## KVO2Cl [P21/m]
r2SCAN+U results
effective density of valence states at 300 K: 8.4e+20 per cm³
distance to the next valence band of its spin: 0.00 eV
distance to the valence top of the other spin: 1.96 eV

## LiVP2O7 [P21]
r2SCAN+U results
effective density of valence states at 300 K: 5.4e+20 per cm³
distance to the next valence band of its spin: 0.00 eV
distance to the valence top of the other spin: 1.70 eV

## MnAl2Sb2(PO4)6 [P21/c]
r2SCAN+U results
effective density of valence states at 300 K: 7.8e+19 per cm³
distance to the next valence band of its spin: 0.04 eV
distance to the valence top of the other spin: 0.39 eV

## vivianite-type Ni3(PO4)2·8H2O
r2SCAN+U+rVV10 results
effective density of valence states at 300 K: 8.6e+20 per cm³
distance to the next valence band of its spin: 0.02 eV

## KMgTiBr6 [Cc]
r2SCAN+U+rVV10 results
effective density of valence states at 300 K: 5e+20 per cm³
distance to the next valence band of its spin: 0.00 eV
distance to the valence top of the other spin: 1.10 eV

## CrHfVO6 [P42nm]
r2SCAN+U results
effective density of valence states at 300 K: 2.3e+20 per cm³
distance to the next valence band of its spin: 0.00 eV
distance to the valence top of the other spin: 0.54 eV

## NaCd2MoF8 [Cmmm]
r2SCAN+U results
effective density of valence states at 300 K: 1e+21 per cm³
distance to the next valence band of its spin: 0.00 eV
distance to the valence top of the other spin: 2.15 eV

## Fr2KGdI6 [Fm-3m]
r2SCAN+rVV10 results
effective density of valence states at 300 K: 3.5e+20 per cm³
distance to the next valence band of its spin: 0.00 eV
distance to the valence top of the other spin: 0.01 eV

## RbV(SO4)2 [R-3]
r2SCAN+U results
effective density of valence states at 300 K: 6.6e+20 per cm³
distance to the next valence band of its spin: 0.10 eV
distance to the valence top of the other spin: 1.53 eV

## Rb2CoCrS4 [Fddd]
r2SCAN+rVV10 results
effective density of valence states at 300 K: 6.2e+20 per cm³
distance to the next valence band of its spin: 0.00 eV
distance to the valence top of the other spin: 0.73 eV

## CsNaPuBr6 [P-31c]
r2SCAN+rVV10 results
effective density of valence states at 300 K: 1.9e+20 per cm³
distance to the next valence band of its spin: 0.00 eV
distance to the valence top of the other spin: 0.41 eV

## C18H12CrN3O2 [P-1]
r2SCAN+rVV10 results
effective density of valence states at 300 K: 1.8e+20 per cm³
distance to the next valence band of its spin: 0.02 eV
distance to the valence top of the other spin: 0.02 eV

## Rb3Y2UTe6 [C2/m]
r2SCAN+rVV10 results
effective density of valence states at 300 K: 4.3e+20 per cm³
distance to the next valence band of its spin: 0.00 eV
distance to the valence top of the other spin: 1.28 eV

## ZnS polytype 54R
HSE06 with spin–orbit coupling results
effective density of valence states at 300 K: 4.1e+19 per cm³

## Fr2KAmCl6 [Fm-3m]
r2SCAN+rVV10 results
effective density of valence states at 300 K: 1e+21 per cm³
distance to the next valence band of its spin: 0.00 eV
distance to the valence top of the other spin: 1.80 eV

## SrFe2(P2O7)2 [P-1]
r2SCAN+U results
effective density of valence states at 300 K: 3.2e+20 per cm³
distance to the next valence band of its spin: 0.13 eV
distance to the valence top of the other spin: 0.08 eV

## C26H36NiO4P2 [P-1]
r2SCAN+rVV10 results
effective density of valence states at 300 K: 2.6e+20 per cm³
distance to the next valence band of its spin: 0.50 eV
distance to the valence top of the other spin: 0.89 eV

## Rb2KEuCl6 [R-3m]
r2SCAN+rVV10 results
effective density of valence states at 300 K: 2.1e+20 per cm³
distance to the next valence band of its spin: 0.00 eV
distance to the valence top of the other spin: 0.30 eV

## Rb2NbCl6 [Fm-3m]
r2SCAN+rVV10 results
effective density of valence states at 300 K: 6.1e+20 per cm³
distance to the next valence band of its spin: 2.40 eV
distance to the valence top of the other spin: 2.44 eV

## RbCrS2 [R-3m]
r2SCAN results
effective density of valence states at 300 K: 2.6e+20 per cm³
distance to the next valence band of its spin: 0.01 eV
distance to the valence top of the other spin: 0.21 eV

## SrInMoF6 [P-31c]
r2SCAN+U results
effective density of valence states at 300 K: 6.3e+19 per cm³
distance to the next valence band of its spin: 0.24 eV
distance to the valence top of the other spin: 0.47 eV

## Sc2NpPuO8 [Cmmm]
r2SCAN results
effective density of valence states at 300 K: 4.6e+20 per cm³
distance to the next valence band of its spin: 0.24 eV
distance to the valence top of the other spin: 1.28 eV

## RbEuCr2O8 [C2/m]
r2SCAN results
effective density of valence states at 300 K: 4.4e+20 per cm³
distance to the next valence band of its spin: 0.01 eV
distance to the valence top of the other spin: 0.42 eV

## Cs2ZnFe3F12 [C2/m]
r2SCAN+U results
effective density of valence states at 300 K: 1.2e+21 per cm³
distance to the next valence band of its spin: 2.70 eV
distance to the valence top of the other spin: 1.63 eV